Computed values

Q: What does DFT-LDA give for the (100) surface of V5Cr [Cmmm] (6.2 Å film)?
A: The theoretical energy gap is 0.00 eV.

Task: estimate the mBEEF result for V substituting for Ti in ilmenite NiTiO3 [R-3] (1 in 8) (remark: not the ground state; doubtful: the run may have ended in a false, metastable or unconverged electronic or spin state).
Answer: theoretical width of the largest electronic gap close to EF 1.300 eV and theoretical electronic gap between occupied and empty levels 0.722 eV

Task: estimate the PET-OMat-S (machine-learned potential) result for the (111) surface of Ni [Fm-3m] (10.0 Å film).
Answer: surface energy 2.04 J/m^2
Measurements on Ni (Fm-3m) find a mean surface energy of 2.28 J/m².

Task: estimate the r2SCAN meta-GGA result for Cd substituting for In (site 2 of 3) in Ag2In5 [I4/mmm] (1 in 25).
Answer: density of electronic states g(E) within roughly 0.4 eV on either side of the Fermi level 0.383 states/eV per atom

Task: estimate the DFT-LDA result for the (11-20) facet of LaYGeSe [R3m, no. 160] (d_slab = 8.4 Å) (remark: doubtful).
Answer: E_vac − EF 3.56 eV

Task: estimate the r2SCAN+SOC result for a neutral Ge vacancy in Ca3Au4Ge2 [C2/m, no. 12] (36-atom supercell, referenced to the pure elements) (remark: doubtful: it includes the strain energy of another functional's geometry).
Answer: formation enthalpy 1.24 eV

Task: estimate the r2SCAN+D3(BJ) result for Sb2AsS2 [C2/m, no. 12].
Answer: unit-cell edge length a 10.87 Å, lattice parameter b 3.945 Å and lattice parameter c 12.53 Å

Task: estimate the PET-OMat-S (machine-learned potential) result for Ni2ZrGe2 [P4/nmm, no. 129].
Answer: atomic volume 14.9 Å^3/atom

Q: What does AM05 give for neutral interstitial N in CaScS2 [R-3m, no. 166] (28-site supercell)?
A: The density of electronic states g(E) within roughly 0.4 eV on either side of the Fermi level is 0.340 states/eV per atom.

Task: estimate the GAM result for a neutral Pt vacancy in a sheet of SnPt2O6 (27-site supercell) (remark: doubtful: the moment doesn't fit the electron count, so bands are partly filled on this k-mesh).
Answer: theoretical width of the largest electronic gap close to EF 1.233 eV and theoretical electronic gap between occupied and empty levels 0.000 eV

Q: What does DFT-LDA give for Ni substituting for Al in rhombohedral perovskite LaAlO3 (with 12.5% nickel)?
A: The total spin magnetic moment of the cell is 1 μ_B and the largest atomic spin magnetic moment is 0.737 μ_B.

Q: What does r2SCAN+D3(BJ) give for Sc6ZnAl5 [Cmmm, no. 65]?
A: The atomic volume is 18.7 Å^3/atom.

Task: estimate the DFT (PBEsol) result for Hf substituting for Nb (site 2 of 2) in Ta3Nb2Mo2P7 [P3m1, no. 156] (on 1 of 6 sublattice sites).
Answer: ΔE_sub -0.15 eV

Task: estimate the rVV10 result for InBi2Te4 [R-3m, no. 166].
Answer: density of electronic states g(E) within roughly 0.2 eV on either side of the Fermi level 0.523 states/eV per atom

Task: estimate the DFT (PBEsol) result for the (110) surface of TiPtCuAl [F-43m] (4.3 Å film).
Answer: E_vac − EF 4.52 eV

Task: estimate the r2SCAN meta-GGA result for a neutral Pt interstitial in Pt5B2 [P-1, no. 2] (28-site supercell) (remark: doubtful: the result may have an error that comes from the set-up or the analysis).
Answer: maximum host-atom displacement Δr_max 2.118 Å